Calculated properties

ordered GeSe0.25S0.75 (P-1, #2), rhodium dopant on a germanium site (Rh_Ge), chemically ordered alloy, 2i lattice site, coordination shell of 2 S and 1 Se with mean radius 2.48 Å | r2SCAN+rVV10 | nearest-neighbor Rh-S distance (charge state -3): 2.30 Å | Rh off-site displacement, q = -3: 1.02 Å